Computed values

When the point defect V_Te⁰ (site 1 of 2) in La₆GeP₂Te₃ (P1̄) (36-atom cell) is calculated with SG4, the density of electronic states g(E) within roughly 0.4 eV on either side of the Fermi level is 0.480 states/eV per atom.
When CrAl7 (Fm-3m) is calculated with mBEEF, the density of electronic states g(E) within roughly 0.4 eV on either side of the Fermi level is 0.378 states/eV per atom, the spin polarisation of the electronic states near the Fermi level is 3.61 % and the largest atomic spin magnetic moment is 3.507 μ_B.
We ran mBEEF on PtPd₆Au₂ (C2/m) and found that its density of electronic states g(E) within roughly 0.4 eV on either side of the Fermi level is 1.367 states/eV per atom.
We ran DFT (LDA) on Pt substituting for Cu in SrCu2Si2 (I4/mmm) (1 in 10) and found that its density of electronic states g(E) within roughly 0.4 eV on either side of the Fermi level is 0.359 states/eV per atom.
We ran DFT-HSE06 on the point defect Hg_Ga in RuCoGaGe (F4̄3m) (1 in 8) and found that its density of electronic states g(E) within roughly 0.4 eV on either side of the Fermi level is 0.216 states/eV per atom.
When a neutral Ni vacancy in Heusler MnNi2Sb (Fm-3m) (32-atom cell) is calculated with DFT-r2SCAN, the density of electronic states g(E) within roughly 0.4 eV on either side of the Fermi level is 0.477 states/eV per atom, the spin polarisation of the electronic states near the Fermi level is -11.19 %, the net spin magnetisation per cell is 33.86 μ_B and the largest atomic spin magnetic moment is 3.881 μ_B.
When the point defect Cd_Zn (site 2 of 2) in ZnSbN (Cm) (1 in 10) is calculated with rVV10 (remark: doubtful: the average over energy may be far from the value at the Fermi level itself, and can even change the other way), the density of electronic states g(E) within roughly 0.4 eV on either side of the Fermi level is 0.197 states/eV per atom.
We ran DFT-r2SCAN on SrLa₂Bi₉ (P4/mmm) and found that its density of electronic states g(E) within roughly 0.4 eV on either side of the Fermi level is 0.546 states/eV per atom.